Compound	Space group	Functional	Average Bader charge of Fe [e]	Average Bader charge of Co [e]	Average Bader charge of Ni [e]
Co5 Fe2 Ni1	I4/mmm	r²SCAN	0.32	-0.07	-0.30